Calculated properties

Task: estimate the rVV10 result for SeS2 (selenium disulfide) [P1].
Answer: lattice parameter a 4.391 angstrom, lattice constant b 6.308 angstrom and unit-cell edge length c 6.336 angstrom

Task: estimate the DFT (PBEsol) result for neutral antisite Ru on the Zr sublattice (7-fold site) in Zr5RuSb3 [P63/mcm] (simulation box of 36 atoms).
Answer: electronic density of states near the Fermi level (within about 0.4 eV) 0.661 states/eV per atom

Q: What does HSE06 hybrid DFT give for the (10-10) surface of Pd6Ge2Sb [P-62m] (12.3 Å film) (remark: doubtful: it includes the strain energy of another functional's geometry)?
A: The surface energy σ is 1.27 J/m2.

Q: What does DFT (PBEsol) give for Mg5HfAg4 [P4/mmm]?
A: The V/N is 18.4 Å³ per atom.